First-principles data

Q: What does r²SCAN give for InGaZnO4 (R3m) with Ti on 4% of the Zn sites (4.9×10²⁰ cm⁻³) (crystal with Ga and Zn in separate layers, periodic array of neutral dopants, at the undoped r2SCAN lattice, no spin-orbit coupling) (remark: not checked against measurements)?
A: The mean energy of the second-lowest Ti d level in the conduction band (above the valence band edge) is 4.51 eV, the bottom of the second-lowest Ti d level in the conduction band (above the valence band edge) is 4.38 eV, the top of the second-lowest Ti d level in the conduction band (above the valence band edge) is 4.59 eV, the filling of the second-lowest Ti d level in the conduction band is 0.0 % and the share on Ti of the second-lowest Ti d level in the conduction band is 59 %.